DFT results

HSE06 hybrid DFT gives monoclinic Sr<sub>3</sub>MgCo<sub>2</sub>O<sub>6</sub> (No. 5) (remark: not the ground state) a net spin moment of 0.50 μB/atom.
GGA-PBEsol gives orthorhombic VCo (No. 65) a net spin moment of 0.13 μB/atom.
HSE06 hybrid DFT predicts that hexagonal CoWN<sub>2</sub> (No. 186) (remark: not the ground state) has a net spin moment of 0.70 μB/atom.
r2SCAN+SOC gives rhombohedral TiV<sub>2</sub>MoO<sub>6</sub> (No. 146) ((11-20)-plane biaxial strain: -2.4%) (remark: doubtful) a net spin moment of 0.20 μB/atom.
DFT-LDA predicts that MnNi2SnN (P4/mmm) has a net spin moment of 0.42 μB/atom.
GGA-PBEsol predicts that L12 CrNi<sub>3</sub> (uniaxial strain ∥ [001]: +2%, transverse dimensions constant) has a net spin moment of 0.54 μB/atom.
HSE06 hybrid DFT predicts that tetragonal Hf<sub>2</sub>ZrVN<sub>4</sub> (No. 99) (at the lattice parameters of Hf<sub>2</sub>ZrTiN<sub>4</sub>) has a net spin moment of 0.30 μB/atom.
HSE06 hybrid DFT gives Rb2VCl3F (Immm) (+2.4% uniaxial strain along [001]) (remark: not the ground state) a net spin moment of 0.43 μB/atom.
r2SCAN meta-GGA gives tetragonal NbVF<sub>6</sub> (No. 139) a net spin moment of 0.00 μB/atom.
GGA-PBEsol gives Co9AlGa2 (Immm) a net spin moment of 1.00 μB/atom.
AM05 predicts that cubic MnRhBi (No. 216) has a net spin moment of 1.21 μB/atom.
vdW-DF-cx gives MnNiCu2 (I4/mmm) (on the lattice of MnPtCu2) a net spin moment of 1.08 μB/atom.